Simulation summary

reaction Mo(C6H6)* + O* → Mo(cyclo[CCHCHCHCHCH])* + OH* on Mo(110); optB88-vdW//rev-vdW-DF2 (remark: this method puts whole depositions too far uphill); reaction energy (each species adsorbed separately): 0.75 eV
splitting of Ti(C6H6)2* into Ti(C6H6)* and C6H6* on the Al3Ti(110) surface with aluminum as the outermost layer; optB88-vdW//rev-vdW-DF2 (remark: this method puts whole depositions too far uphill); reaction energy (each species adsorbed separately): -1.18 eV
amorphous Si3N4 slab bearing 4.3 NH2 and 4.3 NH per square nanometer of surface, etch step (*N)2(*NH)SiF + H2O(g) → (*N)(*NH)SiF(OH) + *NH (H2O breaking the Si-N back bond (to *N)), cleavage of the 1.82 Å bond of the Si initially coordinated by F at 1.61 Å and N at 1.70, 1.78 and 1.82 Å, cell area 1.16 nm²; r2SCAN+rVV10 (remark: not checked against measurements; its edge-sharing tetrahedra may be unusually reactive; one patch of a glass that a learned potential made; one site of one small amorphous model; the surface is metastable, as it has a lower form); reaction energy (from the separated reactants to the product): -2.04 eV
H2(ads) → 2 H(ads) on mixed-terminated (Ni/Si) NiSi(111); optB88-vdW//rev-vdW-DF2 (remark: not checked against measurements); reaction energy (each species adsorbed separately): -1.15 eV
amorphous HfO2 slab with a coverage of 6.7 OH nm⁻², holding the Ru(dmbd)(CO)2 fragment left when Ru(dmbd)(CO)3 loses CO, reaction Ru(dmbd)(CO)2* + H2 → RuH(CO)2(dmbd·H)* (and then RuC8H12O2 leaves to the gas), supercell area of 1.19 nm²; HSE06-D3(BJ)//r2SCAN+rVV10 (remark: not checked against measurements; one patch of a glass that a learned potential made; the precursor's own reaction is doubtful); reaction energy (from the separated reactants to the adsorbed products, with the surface annealed): -0.53 eV; reaction energy (from the separated reactants to the separated products, with the surface annealed): 0.54 eV; desorption energy of the gaseous product: 1.07 eV
CF3CHO(a) → CF3CO(a) + H(a) on the Ir(211) facet; r2SCAN+rVV10//rev-vdW-DF2 (remark: not checked against measurements); reaction energy (each species adsorbed separately): -0.65 eV
CNH(ads) → NH(ads) + C(ads) on Al-terminated Al3Ta(110); optB88-vdW//rev-vdW-DF2 (remark: not checked against measurements); reaction energy (each species adsorbed separately): -0.76 eV
C2* → 2 C* on the N/Ti-terminated TiN(100) surface; RPBE//rev-vdW-DF2 (remark: not checked against measurements); reaction energy (each species adsorbed separately): 1.40 eV